We ran r2SCAN+rVV10 on MgZnTe₂ (R3m, no. 160) and found that its volume is 30.7 Å³/atom.
When Zr5BSb3 (P63/mcm) is calculated with DFT-PBEsol, the energy of formation is -0.88 eV/atom.
We ran DFT-HSE06 on Mg₂SnGeN₄ (Pmn2₁, no. 31) and found that its energy of formation is -0.48 eV/atom.
When Nb₂ON₂F (Fmmm, no. 69) is calculated with DFT-r2SCAN, the contrast of the reflectance between polarisations at 633 nm is 8 points, the mean ε2 of the transitions between bands from 800 to 2500 nm is 2.1, the mean absorption of a small sphere in water from 700 to 1350 nm is 10.0 μm² per μm³ and the mean absorption of a small sphere in water from 400 to 700 nm is 5.9 μm² per μm³.
When La₂HfTiO₄N₂ (Pc, no. 7) (start: r²SCAN) is calculated with GW (G0W0 from r2SCAN), the computed band gap is 3.59 eV.
We ran DFT-r2SCAN on AlSbSe (Pm, no. 6) and found that its electronic permittivity by r2SCAN is 6.99.
We ran DFT-r2SCAN on ScHf2Ta4Nb8 (I4/mmm) (remark: the magnetic order is undecided) and found that its net moment is 0.08 μB/atom.
We ran DFT-HSE06 on SrLa₂O₂(O₂)₂ (C2/m, no. 12) and found that its computed band gap is 4.95 eV.
We ran Boltzmann equation in r2SCAN+U on BaZnMoF7 (P21/c) (remark: without scattering by spins) and found that its ratio of the lattice thermal conductivity in r2SCAN+U at 300 K in the best direction to that in the worst is 1.2, its lattice thermal conductivity in r2SCAN+U at 300 K in the worst direction is 1.31 W/(m K) and its mean lattice thermal conductivity at 300 K by the Boltzmann equation in r2SCAN+U is 1.42 W/(m K).
We ran AMSET without the carriers' screening of phonons (r2SCAN's bands fitted to HSE06's, with spin-orbit coupling) on W₅MoTe₁₂ (P-62m, no. 189) (temperature: 900, bands: hse06, carriers: electrons, doping: 19) and found that its Seebeck coefficient with 10¹⁹ electrons per cm³ at 900 K by AMSET is -517 μV/K.
We ran DFT-r2SCAN on Li₂Ti₃Pd₂AuIn₂Al (I-4m2, no. 119) and found that its energy of formation is -0.50 eV/atom.
When potassium digermanate (Pbcn, no. 60) (non-spin-polarized) is calculated with r2SCAN+U+rVV10, the energy of formation is -1.94 eV/atom.